DFT-HSE06 gives a random alloy of Cu2ZnSi0.75Ge0.25S4 (Pmn21) a gaps to the conduction edge at other points (near k = (0, 0, 0.4)) of 2.53 eV and a gaps to the conduction edge at other points (near k = (0, 0.5, 0.34)) of 2.59 eV.